{"compound": "Fm-3m Cu(111)/P-1 Te3SeO8(001) interface", "method": "r2SCAN+rVV10 with HSE06 band edges", "remark": "this method failed a lab check: a barrier's change between two metals on one substrate", "electron Schottky barrier [eV]": 1.02, "hole Schottky barrier [eV]": 2.90}
{"compound": "Pm-3m YMg(100) on P-4m2 Ga2AsP(100) [zincblende (110)], fit 3", "method": "r2SCAN+rVV10 with HSE06 band edges", "remark": "this method failed a lab check: a barrier's change between two metals on one substrate", "electron Schottky barrier [eV]": 1.03, "hole Schottky barrier [eV]": 0.729}
{"compound": "P63/mmc Zr(10-11)/I-42d CuAlS2(101) interface", "method": "r2SCAN+rVV10 with HSE06 band edges", "remark": "this method failed a lab check: a barrier's change between two metals on one substrate", "electron Schottky barrier [eV]": 1.39, "hole Schottky barrier [eV]": 1.74}
{"compound": "PtSi on Si(111), with segregated Li", "method": "r2SCAN with HSE06 band edges", "remark": "this method failed a lab check: a barrier's change on adding atoms", "electron Schottky barrier [eV]": 0.655, "hole Schottky barrier [eV]": 0.464}
{"compound": "Ru(0001) on YF3(001) (β-YF3 structure)", "method": "r2SCAN+rVV10 with HSE06 band edges", "electron Schottky barrier [eV]": 4.21}
{"compound": "Pm-3m NdZn(100)/Pnma Sb2S3(100) interface", "method": "r2SCAN+rVV10 with HSE06 band edges", "remark": "this method failed a lab check: a barrier's change between two metals on one substrate; 4f levels left out", "electron Schottky barrier [eV]": 0.484, "hole Schottky barrier [eV]": 1.30}
{"compound": "Fm-3m TiN(100)/P-3m1 SrZn2As2(0001) interface", "method": "r2SCAN+rVV10 with HSE06 band edges", "remark": "this method failed a lab check: a barrier's change between two metals on one substrate", "electron Schottky barrier [eV]": 0.370, "hole Schottky barrier [eV]": 0.717}
{"compound": "P4/mmm FePt(001)/F-43m GaSb(100) interface", "method": "r2SCAN+rVV10 with HSE06 band edges", "remark": "this method failed a lab check: a barrier's change between two metals on one substrate", "electron Schottky barrier [eV]": 0.631, "hole Schottky barrier [eV]": -0.0162}
{"compound": "monolayer MoSe2 on VN(100)", "method": "r2SCAN+rVV10 with HSE06 band edges", "remark": "this method failed a lab check: a barrier's change between two contacts, against spectra", "electron Schottky barrier [eV]": 0.348, "hole Schottky barrier [eV]": 1.46}
{"compound": "I41/amd Sn(110)/R-3m NaScO2(0001) interface", "method": "r2SCAN+rVV10 with HSE06 band edges", "remark": "this method failed a lab check: a barrier's change between two metals on one substrate", "electron Schottky barrier [eV]": 4.99, "hole Schottky barrier [eV]": 0.797}
{"compound": "Pm-3m Pd3Sn(100) on Pm-3m KZnF3(100)", "method": "r2SCAN+rVV10 with HSE06 band edges", "remark": "this method failed a lab check: a barrier's change between two metals on one substrate", "electron Schottky barrier [eV]": 3.49, "hole Schottky barrier [eV]": 2.89}
{"compound": "Pm-3m NdHg(110)/Fm-3m KF(100) interface, coincidence cell 2", "method": "r2SCAN+rVV10 with HSE06 band edges", "remark": "this method failed a lab check: a barrier's change between two metals on one substrate; 4f levels left out", "electron Schottky barrier [eV]": 0.921, "hole Schottky barrier [eV]": 7.48}
{"compound": "P4/mmm TiAlN2(001) [rock salt (100)]/I-42m Cu2CdSnS4(001) interface", "method": "r2SCAN+rVV10 with HSE06 band edges", "remark": "this method failed a lab check: a barrier's change between two metals on one substrate", "electron Schottky barrier [eV]": 0.462, "hole Schottky barrier [eV]": 0.608}
{"compound": "ML TiS3 on a PtTe electrode", "method": "r2SCAN+rVV10 with HSE06 band edges", "remark": "this method failed a lab check: a barrier's change between two contacts, against spectra", "electron Schottky barrier [eV]": 0.353, "hole Schottky barrier [eV]": 0.762}
{"compound": "Fe on top of BAs(001)", "method": "r2SCAN with HSE06 band edges", "remark": "this method failed a lab check: a barrier's change between two contacts on one III–V crystal; this method failed a lab check: a barrier's change between two nitrides or other such compounds on Si or Ge", "electron Schottky barrier [eV]": 1.13, "hole Schottky barrier [eV]": 0.635}
{"compound": "Fm-3m Th(110)/4H SiC(11-20) interface, coincidence cell 3", "method": "r2SCAN+rVV10 with HSE06 band edges", "remark": "this method failed a lab check: a barrier's change between two metals on one substrate", "electron Schottky barrier [eV]": 1.54, "hole Schottky barrier [eV]": 1.60}
{"compound": "ML SnO on a Cu(110) electrode", "method": "r2SCAN+rVV10 with HSE06 band edges", "remark": "this method failed a lab check: a barrier's change between two contacts, against spectra", "electron Schottky barrier [eV]": 1.62, "hole Schottky barrier [eV]": 2.36}
{"compound": "monolayer HfSe2 on Pt(111)", "method": "r2SCAN+rVV10 with HSE06 band edges", "remark": "this method failed a lab check: a barrier's change between two contacts, against spectra", "electron Schottky barrier [eV]": 0.451, "hole Schottky barrier [eV]": 0.685}
{"compound": "P4/mmm MnIr(112)/Pnma BaCu2S2(100) interface", "method": "r2SCAN+rVV10 with HSE06 band edges", "remark": "this method failed a lab check: a barrier's change between two metals on one substrate", "electron Schottky barrier [eV]": 1.17, "hole Schottky barrier [eV]": 0.861}
{"compound": "ML PdSe2 on a Bi(0001) electrode", "method": "r2SCAN+rVV10 with HSE06 band edges", "remark": "this method failed a lab check: a barrier's change between two contacts, against spectra", "electron Schottky barrier [eV]": 0.727, "hole Schottky barrier [eV]": 1.52}
{"compound": "V3Ge on Ge(110)", "method": "r2SCAN with HSE06 band edges", "electron Schottky barrier [eV]": 0.560, "hole Schottky barrier [eV]": 0.0930}
{"compound": "Ru(0001) on Ta2O5(110) (B-type pentoxide structure)", "method": "r2SCAN+rVV10 with HSE06 band edges", "electron Schottky barrier [eV]": 1.88}
{"compound": "Na on AlSb(001)", "method": "r2SCAN with HSE06 band edges", "remark": "this method failed a lab check: a barrier's change between two contacts on one III–V crystal; this method failed a lab check: a barrier's change between two nitrides or other such compounds on Si or Ge", "electron Schottky barrier [eV]": 0.874, "hole Schottky barrier [eV]": 0.697}
{"compound": "Fm-3m NdTe(100)/R-3m NaTmS2(10-14) interface", "method": "r2SCAN+rVV10 with HSE06 band edges", "remark": "this method failed a lab check: a barrier's change between two metals on one substrate; 4f levels left out", "electron Schottky barrier [eV]": 0.420, "hole Schottky barrier [eV]": 2.75}